Simulation summary

Compound; Space group; Theory; Density of states within about 0.4 eV of the Fermi level [states/eV per atom]
MgZnBiSbN4; I-4m2, tetragonal; revPBE; 0.204